DFT results

Calculations on cubic HfO2 (111) with an orthorhombic Mo2C (101) overlayer with r2SCAN+rVV10 with HSE06 band edges (remark: this method failed a lab check: a barrier's change between two metals on one substrate) yield an n-type barrier height of 2.04 eV and a p-type barrier height of 3.39 eV.

With r2SCAN+rVV10 with HSE06 band edges, we obtain for 1L-PtSe2 contacted by W (111) (remark: the sheet didn't stay whole; this method failed a lab check: a barrier's change between two contacts, against spectra) an n-type barrier height of 1.568 eV and a p-type barrier height of 0.173 eV.

With r2SCAN+rVV10 with HSE06 band edges, we obtain for the Ir (001)–La-terminated La2SiO5 (010) interface an n-type barrier height of 3.06 eV.

With DFT (r2SCAN), we obtain for Sb in place of Si at the interface of TiN(001) on Si(001) (1.35×10¹⁴ per cm²) (remark: a nearly equal site gives another shift; a lone dopant may differ; an idealized interface; this method failed its lab check) an n-type Schottky barrier height of 0.71 eV and a φ_B,p of 0.07 eV.